When the (10-10) surface of WNi2 (P6/mmm) (14.0 Å film) is calculated with DFT-HSE06, the density of states N(E) averaged over approximately EF ± 0.2 eV is 0.627 states/eV per atom. When the Hf1 Nb2 Ta2 (0001) surface (R-3m) (9.5 Å film) is calculated with DFT-HSE06, the density of states N(E) averaged over approximately EF ± 0.2 eV is 0.998 states/eV per atom. When the Co1 Ge1 Ni1 (10-10) surface (P-62m) (17.1 Å film) is calculated with DFT-PBEsol (remark: doubtful), the density of states N(E) averaged over approximately EF ± 0.2 eV is 1.030 states/eV per atom, the spin polarization near EF is -20.85 % and the largest single-site spin moment (m_max) is 1.217 μ_B. When a thin film exposing the (110) face of Al1 La1 Mg1 Ni1 (about 8 Å thick (on the ordered crystal's own axes), with Tl for the outermost Al) is calculated with N12-SX, the density of states N(E) averaged over approximately EF ± 0.2 eV is 0.493 states/eV per atom. We ran HSE12s on the Co1 Ir4 (110) surface (I4/m) (8.4 Å film) and found that its density of states N(E) averaged over approximately EF ± 0.2 eV is 0.595 states/eV per atom, its spin polarization near EF is -5.86 % and its largest single-site spin moment (m_max) is 2.526 μ_B. We ran DFT-r2SCAN on Nb1 W1 (Fd-3m) and found that its density of states N(E) averaged over approximately EF ± 0.2 eV is 0.650 states/eV per atom and its mean Fermi speed is 7.293 10⁵ m/s. When the Al7 Ti3 (110) surface (C2/m) (15.0 Å film) is calculated with DFT-r2SCAN, the density of states N(E) averaged over approximately EF ± 0.2 eV is 0.461 states/eV per atom. We ran DFT-PBEsol on the C1 Ti2 (100) surface (Pnma) (9.9 Å film) and found that its density of states N(E) averaged over approximately EF ± 0.2 eV is 0.913 states/eV per atom. We ran DFT-PBEsol on the (100) surface of Au6Ag2Zn3 (C2/m) (4.6 Å film) and found that its density of states N(E) averaged over approximately EF ± 0.2 eV is 0.267 states/eV per atom. We ran DFT-PBEsol on a thin film exposing the (001) face of S1 Y1 (about 11 Å thick, with Lu for the outermost Y) and found that its density of states N(E) averaged over approximately EF ± 0.2 eV is 0.529 states/eV per atom. We ran DFT-r2SCAN on the (001) surface of LaYGe3 (Cmcm) (4.0 Å film) and found that its density of states N(E) averaged over approximately EF ± 0.2 eV is 0.681 states/eV per atom. When the (11-20) surface of Mg3Hf2 (R-3m) (6.3 Å film) is calculated with MS0, the density of states N(E) averaged over approximately EF ± 0.2 eV is 0.722 states/eV per atom. We ran DFT-PBEsol on the Ba1 F6 Mo1 (11-20) surface (R-3) (15.9 Å film) and found that its density of states N(E) averaged over approximately EF ± 0.2 eV is 0.791 states/eV per atom, its spin polarization near EF is 100 % and its largest single-site spin moment (m_max) is 1.390 μ_B. We ran DFT-HSE06 on the (110) surface of MgMnAu2 (P4/mmm) (4.5 Å film) (remark: doubtful) and found that its density of states N(E) averaged over approximately EF ± 0.2 eV is 0.364 states/eV per atom and its spin polarization near EF is -15.64 %. We ran DFT-PBEsol on the (010) surface of Mg4La2PtAg (Amm2) (11.0 Å film) and found that its density of states N(E) averaged over approximately EF ± 0.2 eV is 0.735 states/eV per atom. We ran DFT-PBEsol on the Al1 Cu1 Ni1 (110) surface (I4mm) (4.1 Å film) and found that its density of states N(E) averaged over approximately EF ± 0.2 eV is 0.544 states/eV per atom. We ran r2SCAN+SOC on the (0001) surface of VIr3 (P63/mmc) (6.5 Å film) and found that its density of states N(E) averaged over approximately EF ± 0.2 eV is 1.014 states/eV per atom. We ran DFT-HSE06 on the Ag1 Sc4 Zn5 (110) surface (P4/mmm) (9.3 Å film) and found that its density of states N(E) averaged over approximately EF ± 0.2 eV is 0.609 states/eV per atom. We ran DFT (LDA) on Mo1 Se4 V1 (Pm) and found that its density of states N(E) averaged over approximately EF ± 0.2 eV is 0.632 states/eV per atom. When the As1 Fe3 (10-10) surface (P63/mmc) (4.3 Å film) is calculated with DFT (LDA), the density of states N(E) averaged over approximately EF ± 0.2 eV is 0.985 states/eV per atom, the spin polarization near EF is -7.05 % and the largest single-site spin moment (m_max) is 2.401 μ_B. When the (10-10) surface of Ca2YGa6 (P6/mmm) (12.7 Å film) is calculated with DFT-HSE06 (remark: doubtful), the density of states N(E) averaged over approximately EF ± 0.2 eV is 0.372 states/eV per atom. When the (101) surface of Ru2Co2CuAl5 (P4/mmm) (11.6 Å film) is calculated with r2SCAN+rVV10, the density of states N(E) averaged over approximately EF ± 0.2 eV is 0.343 states/eV per atom and the largest single-site spin moment (m_max) is 1.869 μ_B. When the In1 V2 (100) surface (I4/mmm) (7.9 Å film) is calculated with DFT-PBEsol, the density of states N(E) averaged over approximately EF ± 0.2 eV is 1.206 states/eV per atom. When the (010) surface of NbPd2 (Immm) (9.8 Å film) is calculated with DFT-PBEsol, the density of states N(E) averaged over approximately EF ± 0.2 eV is 0.882 states/eV per atom. We ran HISS on the (001) surface of Ag4SnSe5 (I4/m) (5.5 Å film) and found that its density of states N(E) averaged over approximately EF ± 0.2 eV is 0.276 states/eV per atom. When a thin film exposing the (0001) face of Ti3 W4 (about 13 Å thick ({111} on the underlying cubic axes), with Re for the outermost W) is calculated with DFT-r2SCAN, the density of states N(E) averaged over approximately EF ± 0.2 eV is 1.040 states/eV per atom. When the Al1 Pt8 (100) surface (I4/mmm) (16.5 Å film) is calculated with HSEsol, the density of states N(E) averaged over approximately EF ± 0.2 eV is 0.684 states/eV per atom. We ran DFT-PBEsol on the Hf1 Mg3 Sc4 (110) surface (P4/mmm) (11.4 Å film) and found that its density of states N(E) averaged over approximately EF ± 0.2 eV is 1.430 states/eV per atom. When the theta-CuGa2 (001) surface (17.3 Å film) is calculated with DFT (LDA), the density of states N(E) averaged over approximately EF ± 0.2 eV is 0.368 states/eV per atom. When the Mo1 Pt4 Rh4 (100) surface (I4/mmm) (12.2 Å film) is calculated with r2SCAN+SOC, the density of states N(E) averaged over approximately EF ± 0.2 eV is 1.187 states/eV per atom. We ran HISS on the (110) surface of Y2PdGa (P4/mmm) (4.9 Å film) (remark: doubtful) and found that its density of states N(E) averaged over approximately EF ± 0.2 eV is 0.872 states/eV per atom. When the (110) surface of NbCo4Al5 (P4/mmm) (4.0 Å film) is calculated with DFT-HSE06 (remark: doubtful), the density of states N(E) averaged over approximately EF ± 0.2 eV is 0.405 states/eV per atom.